Crystal  Symmetry  Method  Result
Ni$_5$Cu$_3$In$_4$  P3m1  r2SCAN  density of electronic states g(E) within roughly 0.4 eV on either side of the Fermi level 0.536 states/eV per atom
MgIn2O4  Cmce  PBEsol  ΔH$_f$ -1.85 eV atom⁻¹
MgCdHg2Te4  P3m1  r2SCAN  volume per atom 35.1 Å³ per atom
Ca$_2$CdO$_3$  Immm  r²SCAN+D3(BJ)  ΔH$_f$ -2.64 eV atom⁻¹